LDA predicts that InS (P63/mmc) has a Voigt–Reuss–Hill shear modulus of 18.10 GPa, a VRH-averaged elastic modulus E of 46.31 GPa, an elastic stiffness c11 of 83.34 GPa, an elastic stiffness c12 of 28.68 GPa and an elastic stiffness c13 of 16.57 GPa.
PET-OMAD-S (machine-learned potential) predicts that SrBaAsI (R3m) has a Voigt–Reuss–Hill shear modulus of 14.28 GPa, a VRH-averaged elastic modulus E of 35.99 GPa, an elastic stiffness c11 of 48.04 GPa, an elastic stiffness c12 of 14.14 GPa, an elastic stiffness c13 of 16.79 GPa and an elastic stiffness c33 of 35.38 GPa.
Experiment gives PbTiO3 (Pm-3m) a C11 of 234 GPa (cubic paraelectric, 783 K) and a C44 of 62 GPa (cubic paraelectric, 783 K). Experiment gives PbTiO3 (P4mm) a Young's modulus of 81 GPa (298 K). r²SCAN predicts that cubic PbTiO3 (Pm-3m) has a Voigt–Reuss–Hill shear modulus of 103.5 GPa, a VRH-averaged elastic modulus E of 263.2 GPa, an elastic stiffness c11 of 320.9 GPa, an elastic stiffness c12 of 128.4 GPa and an elastic stiffness c44 of 108.6 GPa.
MACE-MPA-0 (machine-learned potential) gives Li2MnSnS4 (I-42m) a Voigt–Reuss–Hill shear modulus of 17.24 GPa, a VRH-averaged elastic modulus E of 45.33 GPa, an elastic stiffness c11 of 57.87 GPa, an elastic stiffness c12 of 39.76 GPa, an elastic stiffness c13 of 30.92 GPa and an elastic stiffness c33 of 51.04 GPa.
GGA-PBEsol predicts that CuIn2AsS2 (I-4m2) (remark: doubtful) has a Voigt–Reuss–Hill shear modulus of 24.91 GPa, a VRH-averaged elastic modulus E of 66.49 GPa, an elastic stiffness c11 of 113.9 GPa, an elastic stiffness c12 of 34.89 GPa, an elastic stiffness c13 of 55.85 GPa and an elastic stiffness c33 of 83.54 GPa.
PW91 predicts that MgKSb (P4/nmm) has a Voigt–Reuss–Hill shear modulus of 14.80 GPa, a VRH-averaged elastic modulus E of 36.53 GPa, an elastic stiffness c11 of 54.08 GPa, an elastic stiffness c12 of 8.12 GPa and an elastic stiffness c13 of 12.56 GPa.
PET-OMat-S (machine-learned potential) gives Au3Mg (Pm-3m) a Voigt–Reuss–Hill shear modulus of 19.59 GPa, a VRH-averaged elastic modulus E of 55.49 GPa, an elastic stiffness c11 of 128.9 GPa, an elastic stiffness c12 of 102.0 GPa, an elastic stiffness c44 of 25.19 GPa and a Poisson's ratio (Hill) of 0.417.
GGA-PBEsol predicts that Ga₂InP₂As (P3m1) has a Voigt–Reuss–Hill shear modulus of 39.84 GPa, a VRH-averaged elastic modulus E of 100.8 GPa, an elastic stiffness c11 of 128.5 GPa, an elastic stiffness c12 of 42.87 GPa and an elastic stiffness c13 of 38.07 GPa.
optB88-vdW gives GaInSe₂ (R3m) a Voigt–Reuss–Hill shear modulus of 15.41 GPa, a VRH-averaged elastic modulus E of 39.23 GPa, an elastic stiffness c11 of 67.07 GPa, an elastic stiffness c12 of 22.06 GPa, an elastic stiffness c13 of 12.91 GPa and an elastic stiffness c33 of 40.23 GPa.
EAM (force field) gives Cu₃Co (I4/mmm) a Voigt–Reuss–Hill shear modulus of 55.58 GPa, a VRH-averaged elastic modulus E of 145.7 GPa, an elastic stiffness c11 of 167.0 GPa, an elastic stiffness c12 of 110.0 GPa, an elastic stiffness c13 of 108.9 GPa and an elastic stiffness c33 of 164.9 GPa.
MACE-MPA-0 (machine-learned potential) gives NiK₂O₂ (I4/mmm) a Voigt–Reuss–Hill shear modulus of 20.80 GPa, a VRH-averaged elastic modulus E of 52.58 GPa, an elastic stiffness c11 of 49.35 GPa, an elastic stiffness c12 of 26.00 GPa, an elastic stiffness c13 of 21.12 GPa and an elastic stiffness c33 of 115.5 GPa.
PET-MAD-S 1.6 (machine-learned potential) gives Pb5CdTe6 (C2/m) a Voigt–Reuss–Hill shear modulus of 17.85 GPa and a VRH-averaged elastic modulus E of 46.51 GPa.
GGA-PBE gives TiHfSr₂O₆ (Amm2) a Voigt–Reuss–Hill shear modulus of 70.84 GPa, a VRH-averaged elastic modulus E of 179.7 GPa, a Poisson's ratio (Hill) of 0.268, an aggregate compressional wave velocity VP of 6.043 km/s and a transverse wave speed cT in a polycrystalline solid of 3.402 km/s.
PET-OMat-S (machine-learned potential) gives Co2PGe (P-6m2) a Voigt–Reuss–Hill shear modulus of 62.04 GPa, a VRH-averaged elastic modulus E of 165.6 GPa, an elastic stiffness c11 of 211.8 GPa, an elastic stiffness c12 of 149.3 GPa, an elastic stiffness c13 of 130.3 GPa and an elastic stiffness c33 of 263.4 GPa.
PET-OMAD-S (machine-learned potential) gives HfWN2 (Cm) a Voigt–Reuss–Hill shear modulus of 168.8 GPa, a VRH-averaged elastic modulus E of 423.9 GPa, a max. Γ phonon freq. (computed cell) of 581.4 cm⁻¹, a total energy with respect to the C2/m-ordered phase of -5.817 meV/atom, a Poisson's ratio (Hill) of 0.255 and an aggregate compressional wave velocity VP of 5.863 km/s.
GGA-PBEsol gives FeAl2 (I4/mmm) (on the lattice of RuAl2) a Voigt–Reuss–Hill shear modulus of 82.34 GPa, a VRH-averaged elastic modulus E of 195.4 GPa, an elastic stiffness c11 of 172.6 GPa, an elastic stiffness c12 of 54.65 GPa, an elastic stiffness c13 of 76.94 GPa and an elastic stiffness c33 of 175.3 GPa.